CdHg$_{2}$MnS$_{4}$ (space group Cm)
functional: hybrid DFT (HSE06)
remark: not the ground state
mean distance d$_{avg}$ of the 4 nearest atoms from the Mn site: 2.457 Å